ordered Sn₀.₄Ge₀.₆ [C2/m, monoclinic]; r2SCAN+rVV10; near-Fermi-level density of states (DOS, window half-width ≈ 0.4 eV) 0.044 states/eV per atom
AuCuIn4 [P4/mmm]; r²SCAN; near-Fermi-level density of states (DOS, window half-width ≈ 0.4 eV) 0.314 states/eV per atom
chromium silver selenide (CrAgSe₄) [P2/m, monoclinic]; PBEsol+SOC; near-Fermi-level density of states (DOS, window half-width ≈ 0.4 eV) 0.345 states/eV per atom; maximum spin magnetic moment on a single atom 2.754 μ_B; max. abs. orbital moment on a single atom 0.017 μ_B
ordered Hf₀.₅Ti₀.₅Nb₄ [Cmmm, orthorhombic]; SOGGA; near-Fermi-level density of states (DOS, window half-width ≈ 0.4 eV) 1.434 states/eV per atom; formation energy referenced to the Fmmm phases of TiNb₄ and HfNb₄ -1.644 meV atom⁻¹
Co₂PtNiAlSi [I2₁2₁2₁, orthorhombic]; optB88-vdW; near-Fermi-level density of states (DOS, window half-width ≈ 0.4 eV) 0.926 states/eV per atom
tantalum niobium selenide (TaNbSe) [P4/nmm, tetragonal]; BEEF-vdW; near-Fermi-level density of states (DOS, window half-width ≈ 0.4 eV) 0.617 states/eV per atom; formation energy referenced to the P4/nmm phases of Ta₂Se and Nb₂Se -37.95 meV atom⁻¹
MoRuRhSi [I4/mmm]; HSE06; near-Fermi-level density of states (DOS, window half-width ≈ 0.4 eV) 0.266 states/eV per atom; shear modulus (VRH average) 164.4 GPa; Hill-averaged Young's modulus 417.2 GPa; highest phonon frequency at q = 0 for the cell used in the calculation 399.5 cm-1; Poisson's ratio (Hill) 0.269; longitudinal wave velocity of the polycrystalline aggregate 7.108 km/s
barium cobalt palladium nitride (Ba₂CoPdN) [P4/mmm, tetragonal]; SG4; near-Fermi-level density of states (DOS, window half-width ≈ 0.4 eV) 0.500 states/eV per atom
fluorite-type YH₂; LDA; near-Fermi-level density of states (DOS, window half-width ≈ 0.4 eV) 0.225 states/eV per atom
Cu₂GeS₃ [P31m, trigonal], keeping the Cu₂GeSe₃ lattice; PBEsol (remark: doubtful: a control may not isolate what it is meant to, or may not be quite as described); near-Fermi-level density of states (DOS, window half-width ≈ 0.4 eV) 0.547 states/eV per atom
Zn3PtSn8 [Pm-3m]; vdW-DF3-opt1 (remark: doubtful); near-Fermi-level density of states (DOS, window half-width ≈ 0.4 eV) 0.502 states/eV per atom
intermetallic Ta₂NiAl₃ [P6₃/mmc, hexagonal], at 10 GPa; SOGGA; near-Fermi-level density of states (DOS, window half-width ≈ 0.4 eV) 0.417 states/eV per atom
TiS [Pnma], on the lattice of TiSe; BEEF-vdW; near-Fermi-level density of states (DOS, window half-width ≈ 0.4 eV) 0.679 states/eV per atom
W₂Nb₂Te₅Se₃ [Pm, monoclinic]; BEEF-vdW; near-Fermi-level density of states (DOS, window half-width ≈ 0.4 eV) 0.501 states/eV per atom
intermetallic CaPd₂Pb [Immm, orthorhombic]; PBEsol; near-Fermi-level density of states (DOS, window half-width ≈ 0.4 eV) 0.478 states/eV per atom; highest phonon frequency at q = 0 for the cell used in the calculation 210.2 cm-1
W₃VSi₂C₆ [P3m1, trigonal], at 10 GPa; r2SCAN+SOC; near-Fermi-level density of states (DOS, window half-width ≈ 0.4 eV) 0.440 states/eV per atom